Calculations on a V_O^× center (site 4 of 4) in MgTiNb2O8 (C2) (24-atom supercell, referenced to the pure elements) with r²SCAN+D3(BJ)-ATM yield a ΔEf of 5.4 eV. Calculations on a V_W^× center (next to 3 Mo, 3 Ta and 2 W) in Ta4W3Mo4 (C2/m) (44-atom supercell, referenced to the pure elements) with DFT (r2SCAN) yield a ΔEf of 4.2 eV. With hybrid DFT (HSE06), we obtain for a V_Ir^× center in IrNi3Si2 (Pmc21) (24-atom supercell, referenced to the pure elements) (remark: doubtful: it includes the strain energy of another functional's geometry) a ΔEf of 1.7 eV. Calculations on a V_O^× center (next to 2 B) in SrBPO5 (P3121) (24-atom supercell, referenced to the pure elements) with MACE-MPA-0+D3(BJ) (machine-learned potential) yield a ΔEf of 6.6 eV. With DFT (PBEsol), we obtain for a V_Al^× center in Ca5Zn2Al (Fmmm) (32-atom supercell, referenced to the pure elements) a ΔEf of 0.9 eV. With MACE-MPA-0 (machine-learned potential), we obtain for a V_Ti^× center in Ti2TaGe2 (P4/mbm) (30-atom supercell, referenced to the pure elements) a ΔEf of 2.8 eV. With TM, we obtain for a Pt_Mg^× center (next to 8 Mg and 2 Pt) in SrMg11Pt (P-1) (26-atom supercell, referenced to the pure elements) (remark: doubtful: it includes the strain energy of another functional's geometry) a ΔEf of -1.2 eV. Calculations on a neutral S vacancy (next to 1 Ta and 2 Zr) in Zr3TaS8 (R-3m) (24-atom cell, from the pure elements) with HSE06+D3(BJ) (remark: doubtful: it includes the strain energy of another functional's geometry) yield a ΔEf of 4.2 eV. With DFT (LDA), we obtain for a Ti_i^× center in ZrTi2GeO8 (Cm) (36-atom supercell, referenced to the pure elements) (remark: doubtful: it includes the strain energy of another functional's geometry) a ΔEf of -0.6 eV. With DFT (PBEsol), we obtain for a V_Sn^× center (site 1 of 2) in Pb3CdSn2Te6 (Pm) (24-atom supercell, referenced to the pure elements) a ΔEf of 1.2 eV. Calculations on a neutral Ga-on-In antisite (site 1 of 3) in In3GaAl4P8 (P3m1) (48-atom cell, from the pure elements) with DFT (PBEsol) yield a ΔEf of -0.5 eV. Calculations on a V_Se^× center (site 4 of 5) in Hf2SnSe5Te (Cm) (27-atom supercell, referenced to the pure elements) with r²SCAN+D3(BJ) yield a ΔEf of 1.8 eV.